Ag at the Σ17 (410)[001] symmetric tilt grain boundary in fcc Cu (substituting for Cu, 3.79 solute atoms per nm²) was studied in LAK + Landauer transport (remark: the same calculation in r2SCAN missed its lab check on pure metals' clean boundaries; may not be converged), where its specific resistance added to the clean boundary's equals 0.033 fΩ m², its specific resistance equals 0.166 fΩ m², its mean electron reflection probability equals 15.8 % and its Landauer conductance per area equals 0.9528 ×10¹⁵ S/m².
Within LAK + Landauer transport, N at the Σ7 [0001] symmetric tilt grain boundary with (21-30) boundary plane in hcp Ru (interstitial, 1.64 solute atoms per nm²) (remark: the same calculation in r2SCAN missed its lab check on pure metals' clean boundaries; may not be converged) is found to have a specific resistance added to the clean boundary's of 0.098 fΩ m², a specific resistance of 0.677 fΩ m², a mean electron reflection probability of 49.9 % and a Landauer conductance per area of 0.7365 ×10¹⁵ S/m².
Within r²SCAN + Landauer transport, interstitial O at the Σ3 (111)[1-10] STGB in CsCl-structured NiAl (3.52 solute atoms per nm²) (remark: this method missed its lab check on pure metals' clean boundaries; may not be converged) is found to have a specific resistance added to the clean boundary's of 0.203 fΩ m², a specific resistance of 0.902 fΩ m², a mean electron reflection probability of 49.4 % and a Landauer conductance per area of 0.5471 ×10¹⁵ S/m².
interstitial C at the asymmetric 61.9° grain boundary (1 -5 5)/(-7 -1 1) (Σ17) in bcc Mo (site ranked 3 of 64 from the most stable by a learned potential, 0.71 solute atoms per nm²) was studied in LAK + Landauer transport (remark: the same calculation in r2SCAN missed its lab check on pure metals' clean boundaries), where its specific resistance added to the clean boundary's equals -0.034 fΩ m², its specific resistance equals 0.991 fΩ m², its mean electron reflection probability (incident from the (1 -5 5) grain) equals 52.2 %, its mean electron reflection probability (incident from the (-7 -1 1) grain) equals 54.9 % and its Landauer conductance per area equals 0.5405 ×10¹⁵ S/m².
Within PBEsol + Landauer transport, Zn at the Σ11 (113)[1-10] symmetric tilt grain boundary in fcc Rh (substituting for Rh, 1.19 solute atoms per nm²) (remark: the same calculation in r2SCAN missed its lab check on pure metals' clean boundaries; may not be converged) is found to have a specific resistance added to the clean boundary's of 0.048 fΩ m², a specific resistance of 0.249 fΩ m², a mean electron reflection probability of 36.9 % and a Landauer conductance per area of 1.482 ×10¹⁵ S/m².
Within LAK + Landauer transport, a symmetric Σ9 (221)[1-10] tilt boundary with S-for-Ru substitution in RuAl (CsCl prototype) (1.25 solute atoms per nm²) (remark: the same calculation in r2SCAN missed its lab check on pure metals' clean boundaries; may not be converged) is found to have a specific resistance added to the clean boundary's of 0.259 fΩ m², a specific resistance of 1.16 fΩ m², a mean electron reflection probability of 61.5 % and a Landauer conductance per area of 0.5300 ×10¹⁵ S/m².